Formula, Symmetry, System, Theory, Remark, Result
BeB2, "P63/mmc, no. 194", -, r2SCAN, -, cell volume per atom 6.5 Å^3/atom
V5Se6, "P-31m, no. 162", -, r2SCAN+rVV10, -, net magnetic moment μ 0.00 μB/atom
Ag3GaSnO5, "P-1, no. 2", -, r2SCAN+rVV10, -, density 7.41 g/cm^3; energy above the convex hull of competing phases 31 meV atom⁻¹; cohesion energy 4.21 eV atom⁻¹
Cu2ZnAs2, I4/mmm, -, r2SCAN+rVV10, -, density 7.10 g/cm^3; energy above the convex hull of competing phases 277 meV atom⁻¹; cohesion energy 3.06 eV atom⁻¹; DOS at the Fermi level 0.43 per eV per atom
FeAlSi, "Cmce, no. 64", -, r2SCAN, -, cell volume per atom 13.6 Å^3/atom
Mg4V3O7, "R-3, no. 148", -, r2SCANh, -, formation energy -2.79 eV atom⁻¹
YMoSe3, Pnma, -, r2SCAN+rVV10, -, net magnetic moment μ 0.00 μB/atom
NiPd5, "P4/mmm, no. 123", -, r2SCAN, -, net magnetic moment μ 0.45 μB/atom
BiSe2, C2/m, -, "a learned potential, on a structure that the potential relaxed and DFT didn't", -, "equilibrium volume V0 from ML force field relaxation only (no DFT relaxation) 27.28 Å^3/atom; MLFF formation energy E_form of the MLFF-optimised structure without DFT re-optimisation -0.259 eV atom⁻¹; MLIP energy above competing phases (MLIP-relaxed structure, no DFT relaxation) 7 meV atom⁻¹"
Co4Ni4Pd, "Cmcm, no. 63", -, r2SCAN, -, largest atomic magnetic moment 2.03 Bohr magnetons; Js 1.26 T; modulus of the electron spin polarization P(EF) 58 %; energy advantage of parallel spin alignment over the best alternative arrangement 60 meV per magnetic atom
Zn4PF5, "P2, no. 3", -, r2SCAN+rVV10, -, density 4.87 g/cm^3; energy above the convex hull of competing phases 37 meV atom⁻¹; cohesion energy 3.46 eV atom⁻¹
Sc3Cu5, "P21, no. 4", no spin, r2SCAN, -, calculated band gap 0.00 eV
Ca3LaNi2Co2N4, Cmm2, (011) surface, r2SCAN, -, surface energy 1.33 J m-2
HfMoRu, Pmma, -, r2SCAN, -, formation energy -0.49 eV atom⁻¹
Sc4SnO, "C2/c, no. 15", -, the RPA on formation and cohesion (on r2SCAN's orbitals), from white Sn, RPA formation energy -1.28 eV atom⁻¹
HfSe2S, "P21/m, no. 11", (101) surface, r2SCAN+rVV10, -, surface energy 0.36 J m-2